DFT results

Q: What does PBEsol+D3 give for AgCuS in Cmcm (remark: doubtful: it relaxed to a cell whose proportions differ from the given one's by over 8%)?
A: The E_form is -0.18 eV atom⁻¹.